Calculated properties

[ωB97M-V/C-PCM//B3LYP-D4] the aqueous cleavage of the Sn-O bond of Sn(OH)3-OSi(OH)3 (a cluster model of a silicate of Sn) by H3PO4, 3 further explicit waters, etchant at 1 mol/L, a path on which the metal first binds the new group (remark: this method missed its lab check; the change with temperature is unreliable; the vibrations don't confirm a saddle; the metal has fewer neighbors than in many solids, so may react far more easily than its film; the metal may hold too few waters; ωB97M-V's barriers on metals are below measured ones; forms with a further bridge, which can be much lower, were left out): log10 k (Eyring, per bond, k in s⁻¹, 80 °C, 1 M etchant) = 6.8, log10 k (Eyring, per bond, k in s⁻¹, 160 °C, 1 M etchant) = 8.0